Calculated properties

Calculations on InN3ScY (space group P3m1) (-1.5% (10-10) biaxial strain) with r²SCAN yield a lowest ω_opt(Γ) (< 0 if imaginary) of 109.1 cm-1, a κl,avg (300 K) of 12.01 W/(m·K), a lattice thermal conductivity perpendicular to the c axis at room temperature of 13.27 W/(m·K), a κph ∥ c at room temperature of 9.502 W/(m·K) and an isotropic average of the lattice thermal conductivity tensor at room temperature in the absence of isotopic disorder of 12.02 W/(m·K).